Simulation summary

| Compound | Space group | System | Functional | two-signed Seebeck coefficient at 900 K [μV K⁻¹] |
|---|---|---|---|---|
| ilmenite-type CuVO3 | R-3, No. 148 | temperature: 900, bands: hse06, doping: 19 | Boltzmann transport in two models of scattering (r²SCAN's bands fitted to HSE06's, with spin-orbit coupling) | 0.0 |
| rhombohedral Bi3InSe6 | R3m, No. 160 | temperature: 900, bands: hse06, doping: 19 | Boltzmann transport in two models of scattering (r²SCAN's bands fitted to HSE06's, with spin-orbit coupling) | 0.0 |
| rhombohedral Bi2MgTe4 | R-3m, No. 166 | temperature: 900, bands: hse06, doping: 20 | Boltzmann transport in two models of scattering (r²SCAN's bands fitted to HSE06's, with spin-orbit coupling) | 0.0 |